We ran the study of adsorption in BEEF-vdW (on RPBE's structures) on the (11-2) surface plane of MgNiSi2 in P21/m and found that its σ_BEEF-vdW(ΔE_ads(H)) is 0.11 eV. When Ta3In in P4/mmm is calculated with r²SCAN, the V/N is 18.7 Å^3/atom. We ran r²SCAN on RhPt4 in I4/m and found that its net magnetic moment μ is 0.48 μB per atom. We ran r²SCAN on the (102) surface plane of SrCaGe in Pnma and found that its γ_surf is 0.77 J/m². When LaAu11Zn in C2/m is calculated with r²SCAN, the density ρ is 15.97 g/cm^3, the formation energy ΔEcp relative to the most competing phases is 16 meV atom⁻¹, the cohesion energy is 3.57 eV per atom and the DOS(EF) is 0.27 per eV per atom. When the (103) surface plane of Sr2MnZn2As2O2 in I4/mmm is calculated with r²SCAN, the work function Φ is 2.06 eV. When Li in an interstitial position (Li_{i}) in N6S5 (pentasulfur hexanitride) in C2/c is calculated with the study of a defect (r2SCAN+rVV10, against HSE06's band edges), the E_form (mid-gap Fermi level, growth conditions favoring the defect) is -0.15 eV and the midgap interstitial formation energy E_form relative to the elemental phase is -2.42 eV. We ran r2SCAN+rVV10 on BaAg2Te2 in Pnma and found that its formation enthalpy is -0.91 eV per atom.